{"compound": "CTeO5", "space_group": "P-1", "method": "r²SCAN+rVV10", "volume [Å³/atom]": 12}